Simulation summary

Task: estimate the HSE03 result for Ni6 Sn1 Sr2 (C2/m) (-1% uniaxial strain parallel to [100]).
Answer: density of states within about 0.2 eV of the Fermi energy 0.344 states/eV per atom, strain energy 0.148 meV atom⁻¹ and uniaxial stress σ (positive in tension) -0.456 GPa

Task: estimate the PBEsol+DMFT result for Co1 Hf3 S1 Se1 Ti3 (P-6) ((0001) biaxial strain, ε∥ = +1.6%, ε⊥ = 0).
Answer: largest persistent d-electron local moment in the paramagnet 0.145 μ_B, maximum equal-time d-shell moment 1.616 μ_B and m*/m_band 1.152

Q: What does GGA-PBEsol give for Ba1 Co1 O6 Ru1 (P-31m)?
A: The mean atomic volume is 14 Å³ per atom.

Task: estimate the PET-OMat-S (machine-learned potential) result for Fe2 Ir1 Rh1 Zr4 (P4/mmm) (remark: without LO-TO splitting).
Answer: top zone-centre optical mode 243 1/cm

Q: What does rev-vdW-DF2 give for Te2 V1 (P63mc)?
A: The density of states within about 0.2 eV of the Fermi energy is 0.661 states/eV per atom, the spin polarization near the Fermi level is -0.65 % and the maximum spin magnetic moment on a single atom is 0.799 μ_B.

Q: What does r²SCAN give for ordered Sc0.5Ga0.25Al0.25N (I-4) (-3% uniaxial strain parallel to [110])?
A: The strain energy is 5.522 meV atom⁻¹ and the uniaxial stress σ (positive in tension) is -4.817 GPa.

Q: What does MACE-MPA-0 (machine-learned potential) give for Co1 Ru3 Ta1 Ti3 (P4mm) (remark: without LO-TO splitting)?
A: The top zone-centre optical mode is 326 1/cm.

Q: What does r²SCAN give for Al2 Cu1 Ni1 (Imm2)?
A: The density is 5.772 g cm⁻³, the ⟨dNN⟩ is 2.484 Å, the a is 2.737 Å, the cell length b is 7.813 Å, the c lattice constant is 4.741 Å and the average of the 12 shortest interatomic distances from the Cu site is 2.632 Å.

Task: estimate the r²SCAN+SOC result for Ag2 Cu2 In1 Sc2 Sn1 (P-4m2).
Answer: density of states within about 0.2 eV of the Fermi energy 0.224 states/eV per atom

Task: estimate the rVV10 result for C6H6Br2N2O (P-1).
Answer: mean atomic volume 12 Å³ per atom

Q: What does r²SCAN give for ordered Hf2.5Zr0.5S (C2)?
A: The average of the 6 shortest interatomic distances from the S site is 2.444 Å.

Q: What does LDA give for C3H5P3O8 (Cmc21)?
A: The mean atomic volume is 10 Å³ per atom.